Compound & Symmetry & Method & Calculated minimum direct band gap [eV] \\
\hline
strontium zinc nitride (Sr$_2$ZnN$_2$) & I4/mmm & GW (G₀W₀@PBE) & 1.698 \\